First-principles data

[DFT-PBEsol] WMo2N3 in C2/m, No. 12: shortest distance from W to its first shell of neighbours = 2.150 Å, longest distance from W to its first shell of neighbours = 2.164 Å
[DFT-PBEsol] ordered W0.5Mo0.5O3 in P21, No. 4, +3% uniaxial strain along [010], other dimensions held (remark: doubtful): shortest distance from W to its first shell of neighbours = 1.773 Å, longest distance from W to its first shell of neighbours = 2.159 Å